Calculated properties

| formula | space group | theory | result |
|---|---|---|---|
| Tl2MnSb2Se6 | C2/m | r2SCAN+rVV10 | sizes of spin moments (with spin-orbit coupling, Mn) 3.87 μB; net spin moment (with spin-orbit coupling) 3.12 μB per formula unit |
| ordered Ba0.5Ca0.5Si | Amm2 | r²SCAN | plasma frequency 2.43 eV; rms Fermi velocity 4.66 ×10⁵ m/s; resistivity times mean free path 40.3 ×10⁻¹⁶ Ω m²; lowest plasma frequency 1.50 eV; highest plasma frequency 3.19 eV; resistivity times mean free path along best axis 27.4 ×10⁻¹⁶ Ω m² |
| Ag2AuTe3 | Immm | r²SCAN | interband ε2 (3 eV) 14; interband ε2 (5 eV) 5.6 |
| Cl8Mn2PuRb | R32 | r2SCAN+U+rVV10 | nearest neighbours (Mn–Cl) 2.28 Å; nearest neighbours (Pu–Cl) 2.74 Å; nearest neighbours (Rb–Cl) 3.65 Å |